Calculations on an In atom (bonded to 5 O at 2.08 to 2.27 Å) in amorphous In-Ga-Zn oxide (In:Ga:Zn = 10:1:1) (defect-free, quenched sample 2) with r²SCAN with semicore states (remark: such values missed their lab check, which had only other elements; a learned potential made the glass) yield a quadrupole coupling C_Q of ¹¹⁵In of 122 MHz.